First-principles data

ZrIr (Cmcm) by DFT (r2SCAN) → elastic shear modulus 70 GPa, modulus of elasticity 188 GPa
Ag₂CdSiTe₄ (I4̄2m) by r2SCAN+rVV10 → elastic shear modulus 14 GPa, modulus of elasticity 38 GPa
Sr₂MgH₆ (P3̄m1) by r2SCAN+rVV10 → elastic shear modulus 41 GPa, modulus of elasticity 96 GPa
monoclinic NaNiO₂ by r2SCAN+U → elastic shear modulus 81 GPa, modulus of elasticity 199 GPa
Rb₂TcCl₆ (Fm3̄m) by r2SCAN+rVV10 → elastic shear modulus 11 GPa, modulus of elasticity 27 GPa
Co₂FeSi (Fm3̄m) by DFT (r2SCAN) → elastic shear modulus 124 GPa, modulus of elasticity 315 GPa
MnCoAl₂ (I4/mmm) by DFT (r2SCAN) → elastic shear modulus 84 GPa, modulus of elasticity 209 GPa
SnV₂O₆ (C2/m) by r2SCAN+U → elastic shear modulus 109 GPa, modulus of elasticity 281 GPa